DFT results

At the SevenNet-l3i5 (machine-learned potential) level, Al6AsN5 in P31m shows an energy of formation of -1.1 eV/atom.

At the r2SCAN level, Ge7 S5 Se2 in C2/m (remark: doubtful: it includes the strain energy of another functional's geometry) shows an energy of formation of -0.2 eV/atom.

At the PET-MAD-S 1.6 (machine-learned potential) level, Nb2Ge in I4/mmm shows an energy of formation of -0.3 eV/atom.

According to r2SCAN, V2Sn intermetallic in I4/mmm has an energy of formation of -0.1 eV/atom.